Compound & Space group & System & Method & Volume per atom [Å³ per atom] \\
\hline
WCo$_2$Zn & P4/mmm & (001) plane strained biaxially by -1.6% & DFT (PBEsol) & 11.9 \\